{"compound": "Cu", "space_group": "Fm-3m", "system": "solute Pd on the (100) surface, unreconstructed, with the step along [011], on the vicinal (9 -1 1) surface with terraces 11.4 Å wide, one Pd per 7.6 Å of step, with Pd in place of a top-layer Cu atom at the step's foot", "method": "PBEsol", "remark": "converged only to about 0.04 eV", "work-function shift Δφ with respect to the clean surface [eV]": 0.06}
{"compound": "AlRu", "space_group": "Pm-3m", "system": "adsorbed F* on the (110) facet, stepped (5 4 -1) surface, unreconstructed, step direction [1-11], 10.9 Å terrace width, F midway across the terrace with 10.3 Å of step per F, bonded to 1 Al and 1 Ru on the terrace", "method": "PBEsol", "remark": "converged only to about 0.04 eV", "Δφ relative to the clean surface, minimum of its 2 distinct values [eV]": 0.12, "ΔΦ vs. clean surface, maximum of 2 distinct values [eV]": 0.15}